Computed values

We ran DFT (r2SCAN) on AgAlHg2S4 (I-42m, tetragonal) (remark: without LO-TO splitting) and found that its highest zone-center phonon frequency is 423 cm⁻¹. When Hf3O8Sn (I-42m, tetragonal) is calculated with PET-OMAD-S (machine-learned potential) (remark: without LO-TO splitting), the highest zone-center phonon frequency is 706 cm⁻¹.